Calculated properties

At the r²SCAN+rVV10 level, the band of the Hf-N stretch of N bonded to two C and Hf (mixed with the rock of NH2 bonded to Hf and Si; the lower in wavenumber of 2 such; one mode per cell) at the reacting site after the step N-H* + Hf(NEtMe)4 → N-Hf(NEtMe)3* + HNEtMe on (101)-oriented alpha-cristobalite SiO2 with 4.9 surface NH2 sites per nm² (1.6 nm² surface cell) (remark: one of several forms of this termination; the product may have lower forms; less sure, as it couples to atoms that were held) shows a share of the named motion in the band of 22 %.
According to RPBE on r²SCAN geometries, Na impurity in niobium disilicide (NbSi2) (P6_222) (chemical potentials bounded by the elemental phases or spontaneous vacancy formation, competing compounds not considered) (remark: not checked against measurements) has an equilibrium activation energy of diffusion as an interstitial, from its most stable site (Nb-rich) of 4.20 eV and an equilibrium activation energy of diffusion as an interstitial, from its most stable site (Si-rich) of 4.14 eV.
At the HSE level, Ca on Hf's site next to Ta on Hf's site in monoclinic HfO2 (P21/c) (in its lowest form at each charge) (remark: the pair may not be bound; the supercell may bias an open shell's anisotropy; a charge isn't stable at this strain; not checked against measurements) shows a change in formation energy at a hydrostatic volume change of -1.5% (charge -3, Fermi level at the valence band top) of 235 meV.
At the RPBE on r²SCAN+rVV10 geometries level, FE HfO2(111) (Pca2_1) between (111)-oriented chromium plates with no voltage across them (6 cation layers thick, bcc Cr strained to match the film, single domain with abrupt interfaces, polarization relative to cubic fluorite) (remark: the same calculation in r2SCAN+rVV10 missed its lab check; the electrode is strained by up to 5.6%; sensitive to spin; includes any change in the interface's bonding) shows a change in the electron barrier on polarization switching (pointing away from the electrode minus toward it) of -0.43 eV.
At the LDA level, polar orthorhombic Hf0.5Zr0.5O2 (space group Pca2_1) with 3.12% of the cations replaced by La and 1.56% of the anions replaced by H (zero stress, single Zr16Hf15LaO63H SQS, homogeneous polarization switching via Pbcm, O ions crossing the cation planes) (remark: not checked against measurements) shows a switching barrier of 144.5 meV per formula unit, an energy of the reversed state relative to the start, with the dopants left in place of 0.7 meV per formula unit and a spontaneous polarization (half the charge switched along c) of 66.3 μC/cm².
At the rev-vdW-DF2 level, ZrSSe(S-Zr-Se)/ZrSe2 in AbC CbA stacking, ZrSSe on top and its atoms listed from the bottom (stacking listed bottom to top, anions in uppercase, layers strained to a common in-plane lattice constant) (remark: not checked against measurements; sensitive to the choice of valence shells) shows an energy relative to AbC AcB stacking of 62.41 meV per unit cell and an interlayer spacing between the facing atomic planes of 3.506 Å.
According to RPBE//rev-vdW-DF2, the elementary step CH3CH(CH3)OH* → CH3CH(CH2)OH* + H* on N(CH3)2-covered Mo(110) with 4.5 preadsorbed N(CH3)2 per nm² (supercell area of 1.12 nm²) (remark: the layer rearranges into a higher form than its reference, and a lower one may exist; the reactant is unbound in this method, so this means little) has an activation barrier from the adsorbed reactant of 2.35 eV.
At the rev-vdW-DF2 level, Pd_6 cluster on the bare buckled-dimer Si(100) surface in its p(2×2) cell (before reaction with the surface) (remark: the same calculation in r2SCAN+rVV10 missed its lab check; an atom lies within the surface; a larger cell may hold a lower, longer shape; rests on an intact structure that is metastable against reacting with the surface; the flat form isn't level) shows an energy of the heaped or upright form less the flat-lying form of 0.43 eV.